Simulation summary

LuNi7O12 (Im-3) by PBEsol => electronic density of states near the Fermi level (within about 0.4 eV) 0.715 states/eV per atom, spin polarization ratio near the Fermi energy -12.34 %, maximum local spin moment 0.249 μB
Ru2CuAl6 (C2/c), -1.5% uniaxial strain along [010], other dimensions held by OFR2 => electronic density of states near the Fermi level (within about 0.4 eV) 0.468 states/eV per atom
W5Mo7 (P2/m), +2% biaxial strain in the (001) plane, other dimensions held by r²SCAN (remark: doubtful) => electronic density of states near the Fermi level (within about 0.4 eV) 0.512 states/eV per atom
Mn<sub>5</sub>FePt<sub>2</sub>Ni<sub>8</sub> (P-1, No. 2), -1% equibiaxial strain in (001) by PBEsol => electronic density of states near the Fermi level (within about 0.4 eV) 1.211 states/eV per atom, spin polarization ratio near the Fermi energy 13.55 %, maximum local spin moment 3.211 μB, elastic strain energy 2.116 meV/atom, average in-plane normal stress (+ tensile, − compressive) -2.969 GPa
TiIr<sub>2</sub> (Pnma, No. 62) by HSEsol => electronic density of states near the Fermi level (within about 0.4 eV) 0.427 states/eV per atom, energy relative to the Cmmm phase 55.13 meV/atom
VAu<sub>2</sub> (Cmcm, No. 63) by vdW-DF2 => electronic density of states near the Fermi level (within about 0.4 eV) 0.857 states/eV per atom, maximum local spin moment 2.196 μB
AuAg2Sn3 (P63/mmc), on the lattice of AuCu2Sn3 by HSE06 => electronic density of states near the Fermi level (within about 0.4 eV) 0.253 states/eV per atom
Nb<sub>2</sub>Ti<sub>3</sub>S<sub>2</sub>Se<sub>8</sub> (P3m1, No. 156) by r2SCAN+rVV10 => electronic density of states near the Fermi level (within about 0.4 eV) 0.400 states/eV per atom
Hf<sub>4</sub>Ag<sub>3</sub>PdCu<sub>4</sub> (Cmmm, No. 65) by SOGGA => electronic density of states near the Fermi level (within about 0.4 eV) 0.449 states/eV per atom
Mo<sub>17</sub>O<sub>47</sub> (P2/m, No. 10) by r²SCAN => electronic density of states near the Fermi level (within about 0.4 eV) 0.212 states/eV per atom
YUO<sub>4</sub> (I4<sub>1</sub>/amd, No. 141) by PBEsol+SOC (remark: doubtful) => electronic density of states near the Fermi level (within about 0.4 eV) 0.778 states/eV per atom, maximum local spin moment 0.654 μB, maximum absolute m<sub>orb</sub> over all atomic sites 0.937 μB
YIrAgAl5 (C2/m) by LDA => electronic density of states near the Fermi level (within about 0.4 eV) 0.345 states/eV per atom
V3Cr4 (R-3), at 7.5 GPa by PBEsol => electronic density of states near the Fermi level (within about 0.4 eV) 0.808 states/eV per atom
Ta<sub>2</sub>TiSi<sub>2</sub>C<sub>5</sub> (P3m1, No. 156), P3m1 ordering, 30% unlike pairs by HSE06 => electronic density of states near the Fermi level (within about 0.4 eV) 0.191 states/eV per atom
BaSrPdAg<sub>3</sub>Ga<sub>4</sub> (I2<sub>1</sub>2<sub>1</sub>2<sub>1</sub>, No. 24) by N12 => electronic density of states near the Fermi level (within about 0.4 eV) 0.548 states/eV per atom
Sr<sub>3</sub>Ag<sub>2</sub>Zn<sub>2</sub>P<sub>4</sub> (P-3m1, No. 164), biaxially strained by +2.4% in the (10-10) plane, cell otherwise fixed by TM => electronic density of states near the Fermi level (within about 0.4 eV) 0.090 states/eV per atom
Pd<sub>7</sub>Ag<sub>4</sub> (C2/m, No. 12) by OFR2 => electronic density of states near the Fermi level (within about 0.4 eV) 0.961 states/eV per atom
Nb<sub>4</sub>VC<sub>3</sub> (P6<sub>3</sub>/mmc, No. 194), keeping the Nb<sub>4</sub>AlC<sub>3</sub> lattice by PBEsol => electronic density of states near the Fermi level (within about 0.4 eV) 0.573 states/eV per atom, spin polarization ratio near the Fermi energy 6.51 %, maximum local spin moment 1.644 μB
NpSn<sub>3</sub> (P4/mmm, No. 123), +1% equibiaxial strain in (100) by r²SCAN => electronic density of states near the Fermi level (within about 0.4 eV) 0.888 states/eV per atom, maximum local spin moment 3.995 μB; vs measured: unstrained NpSn3 (AuCu3 type, Pm-3m): ordered moment 0.29 μB (for Np, from Mössbauer effect, not neutrons)
Sn<sub>2</sub>Si<sub>4</sub>C<sub>3</sub>Ge<sub>3</sub> (Pmm2, No. 25), biaxially strained by +2% in the (010) plane, cell otherwise fixed by LDA => electronic density of states near the Fermi level (within about 0.4 eV) 0.049 states/eV per atom
Sr<sub>3</sub>TiFe<sub>2</sub>O<sub>9</sub> (P4/mmm, No. 123), under uniaxial strain of -0.8% in the [110] direction by PBEsol => electronic density of states near the Fermi level (within about 0.4 eV) 0.201 states/eV per atom, spin polarization ratio near the Fermi energy -31.92 %, maximum local spin moment 2.666 μB, elastic strain energy 0.677 meV/atom, axial stress under uniaxial loading (tensile positive) -2.204 GPa
KV<sub>2</sub>S<sub>2</sub>O (P4/mmm, No. 123) by r²SCAN => electronic density of states near the Fermi level (within about 0.4 eV) 0.294 states/eV per atom, shear modulus (VRH average) 34.10 GPa, polycrystalline Young's modulus (Hill) 86.19 GPa, maximum local spin moment 1.708 μB, Poisson's ratio from the Hill-averaged bulk and shear moduli 0.264
Ag<sub>2</sub>NiGeSe<sub>4</sub> (I-4, No. 82), ferromagnetic (110) planes stacked antiferromagnetically by PBEsol => electronic density of states near the Fermi level (within about 0.4 eV) 0.623 states/eV per atom, spin polarization ratio near the Fermi energy -5.03 %, maximum local spin moment 0.198 μB, energy with respect to the ferromagnetically initialized state -3.80 meV per Ni atom
ScMn<sub>2</sub>B<sub>6</sub> (Immm, No. 71), ferromagnetic (110) planes stacked antiferromagnetically by MS1 => electronic density of states near the Fermi level (within about 0.4 eV) 0.322 states/eV per atom, maximum local spin moment 1.515 μB